| Formula | Symmetry | Functional | Inverse range of the screening [Å⁻¹] |
|---|---|---|---|
| chalcopyrite ZnGeP2 | I-42d | a fit to the RPA's screening (on r²SCAN's bands) | 1.25 |
| dilead chromate oxide (Pb2CrO5) | No. 12 | a fit to the RPA's screening (on r²SCAN's bands) | 1.28 |
| MgZnSe2 | Pmn21 | a fit to the RPA's screening (on r²SCAN's bands) | 1.17 |
| K2AgTaS4 | No. 70 | a fit to the RPA's screening (on r²SCAN's bands) | 1.23 |
| rhombohedral β-cuprous thiocyanate | - | a fit to the RPA's screening (on r²SCAN's bands) | 1.24 |
| Mg7Si8O22(O2) | C2/m | a fit to the RPA's screening (on r²SCAN's bands) | 1.41 |
| TlAgZn2S4 | No. 121 | a fit to the RPA's screening (on r²SCAN's bands) | 1.23 |
| Cd2SnSiP4 | No. 82 | a fit to the RPA's screening (on r²SCAN's bands) | 1.22 |
| Cd2Ge2AsP3 | No. 5 | a fit to the RPA's screening (on r²SCAN's bands) | 1.21 |
| MgSn2O3 | R-3 | a fit to the RPA's screening (on r²SCAN's bands) | 1.16 |
| brookite titanium(IV) oxide | - | a fit to the RPA's screening (on r²SCAN's bands) | 1.42 |
| AgZn2BO4 | I-42m | a fit to the RPA's screening (on r²SCAN's bands) | 1.48 |
| Ca3WO6 | P21/c | a fit to the RPA's screening (on r²SCAN's bands) | 1.41 |
| ScGeSe3 | No. 148 | a fit to the RPA's screening (on r²SCAN's bands) | 1.22 |
| gamma-magnesium orthogermanate | - | a fit to the RPA's screening (on r²SCAN's bands) | 1.46 |
| lanthanum gallium garnet (La3Ga5O12) | No. 230 | a fit to the RPA's screening (on r²SCAN's bands) | 1.41 |